CsAuBrCl₂ (space group P4/mmm, No. 123) / r2SCAN+rVV10 / mass density: 5.22 g cm⁻³ / energy above the lowest-energy combination of other phases: 4 meV/atom / cohesive energy: 2.96 eV/atom
MnP-type iron monoarsenide / PBE / magnetization μ_0M (PBE): 0.00 T